compound & system & theory & remark & reactive adsorption energy from the gas (negative if exothermic) [eV] \\
\hline
amorphous SiO2 with 2.1 OSiMe3 and 2.1 OH per nm², with adsorbed CF2 & coverage 0.69 per nm², reacted: CHF2 (with H from the surface, on C) & HSE06-D3//r2SCAN+rVV10 & not checked against measurements; one small patch, and a learned potential made the glass; the surface is metastable, as it has a lower form; other products may be lower & -2.88 \\
SOCl2 on Si(100)(2×1) with a single OH and a single H on each dimer, the OH groups aligned on one side of the row & coverage 0.85 per nm², reacted: split into SCl2 (unbound) and O (on Si), 1 S-O bond opened & r2SCAN+rVV10 & not checked against measurements; other products may be lower & -2.73 \\